With GGA-PBEsol, we obtain for CrZnAl2 (space group I-4m2, No. 119) a lowest q = 0 optical phonon frequency ν_opt (minus sign if imaginary) of 187.7 cm-1. Calculations on CsScSeTe (space group R3m, No. 160) with PET-OMat-S (machine-learned potential) yield a lowest q = 0 optical phonon frequency ν_opt (minus sign if imaginary) of 53.25 cm-1. With GGA-PBEsol, we obtain for LiSnBr3 (space group P21/m, No. 11) (+2.25% shear strain between [100] and [010]) a lowest q = 0 optical phonon frequency ν_opt (minus sign if imaginary) of 24.10 cm-1, an ε_∞ (isotropic average) of 4.258 and a directionally averaged long-wavelength refractive index of 2.063. With SevenNet-l3i5 (machine-learned potential), we obtain for CdPb2Zn2Se5 (space group R3m) (on the lattice of CdHg2Zn2Se5) a lowest q = 0 optical phonon frequency ν_opt (minus sign if imaginary) of -28.81 cm-1. Calculations on TlTeS (space group P1, No. 1) (+2.25% biaxial strain in the (001) plane, other dimensions held) with GGA-PBEsol yield a lowest q = 0 optical phonon frequency ν_opt (minus sign if imaginary) of 32.58 cm-1. Calculations on LiClF2 (space group C2/m, No. 12) with r²SCAN yield a lowest q = 0 optical phonon frequency ν_opt (minus sign if imaginary) of 123.7 cm-1, an ε_∞ (isotropic average) of 2.680 and a directionally averaged long-wavelength refractive index of 1.637. With HSE, we obtain for In2MnHgF6 (space group Fm-3m) a lowest q = 0 optical phonon frequency ν_opt (minus sign if imaginary) of -85.33 cm-1. Calculations on Be6ZnS2Se5 (space group R3m) with GGA-PBEsol yield a lowest q = 0 optical phonon frequency ν_opt (minus sign if imaginary) of 43.63 cm-1. With LDA, we obtain for Sn4PbSe5 (space group I4/m, No. 87) (at 4 GPa) a lowest q = 0 optical phonon frequency ν_opt (minus sign if imaginary) of 47.99 cm-1. With r²SCAN, we obtain for Zn6Se5Te (space group P3m1, No. 156) a lowest q = 0 optical phonon frequency ν_opt (minus sign if imaginary) of 30.66 cm-1, an orientation-averaged phonon thermal conductivity at 300 K of 11.48 W/m-K, a lattice thermal conductivity perpendicular to the c axis at 300 K of 12.79 W/m-K and a mean phonon thermal conductivity κ_ph at 300 K, excluding phonon-isotope scattering of 12.06 W/m-K. With SevenNet-l3i5 (machine-learned potential), we obtain for ScTiAg2 (space group Pmma) (remark: doubtful: it relaxed to a cell whose proportions differ from the given one's by over 8%) a lowest q = 0 optical phonon frequency ν_opt (minus sign if imaginary) of 63.29 cm-1. With GGA-PBEsol, we obtain for hexagonal La2O3 (space group P-3m1) (+0.8% biaxial strain in the (10-10) plane) a lowest q = 0 optical phonon frequency ν_opt (minus sign if imaginary) of 102.2 cm-1, an orientation-averaged phonon thermal conductivity at 300 K of 3.387 W/m-K, a lattice thermal conductivity perpendicular to the c axis at 300 K of 3.480 W/m-K, a lattice thermal conductivity in the c direction at 300 K of 3.202 W/m-K and a mean phonon thermal conductivity κ_ph at 300 K, excluding phonon-isotope scattering of 3.388 W/m-K. With PET-OMat-S (machine-learned potential), we obtain for Ta2NbV3C3 (space group P3m1, No. 156) a lowest q = 0 optical phonon frequency ν_opt (minus sign if imaginary) of 47.34 cm-1. Calculations on SiSeH2 (space group Cm, No. 8) (on the lattice of SiSH2) with rVV10 yield a lowest q = 0 optical phonon frequency ν_opt (minus sign if imaginary) of 98.31 cm-1. Calculations on Al2Te3 (space group Cc, No. 9) (at 1.5 GPa) with GGA-PBEsol yield a lowest q = 0 optical phonon frequency ν_opt (minus sign if imaginary) of 40.74 cm-1, an ε_∞ (isotropic average) of 9.274 and a directionally averaged long-wavelength refractive index of 3.045. Calculations on V6PtGa (space group Pm-3) with HSE yield a lowest q = 0 optical phonon frequency ν_opt (minus sign if imaginary) of 141.3 cm-1. With GGA-PBEsol, we obtain for Co2GaGe (space group Fm-3m, No. 225) (+3% biaxial strain in the (001) plane) a lowest q = 0 optical phonon frequency ν_opt (minus sign if imaginary) of 149.0 cm-1. With rVV10, we obtain for HfNbS2Te2 (space group P3m1, No. 156) a lowest q = 0 optical phonon frequency ν_opt (minus sign if imaginary) of 16.13 cm-1. Calculations on Pb2Ge3C (space group Cm, No. 8) with r²SCAN yield a lowest q = 0 optical phonon frequency ν_opt (minus sign if imaginary) of 43.83 cm-1. Calculations on Ga2Al2N3P (space group P3m1, No. 156) with r²SCAN yield a lowest q = 0 optical phonon frequency ν_opt (minus sign if imaginary) of 78.61 cm-1. With MACE-MPA-0 (machine-learned potential), we obtain for BaMgZnGa2 (space group I-4m2, No. 119) (+2% uniaxial strain along [110]) a lowest q = 0 optical phonon frequency ν_opt (minus sign if imaginary) of 65.59 cm-1. With PET-OMat-S (machine-learned potential), we obtain for Hf2NbSb (space group P4/mmm, No. 123) a lowest q = 0 optical phonon frequency ν_opt (minus sign if imaginary) of 94.21 cm-1. Calculations on InHBr (space group C2/m, No. 12) with r²SCAN yield a lowest q = 0 optical phonon frequency ν_opt (minus sign if imaginary) of -87.04 cm-1, an ε_∞ (isotropic average) of 3.744 and a directionally averaged long-wavelength refractive index of 1.935. Calculations on AgCd2AlTe4 (space group I-42m) with LDA yield a lowest q = 0 optical phonon frequency ν_opt (minus sign if imaginary) of 34.36 cm-1.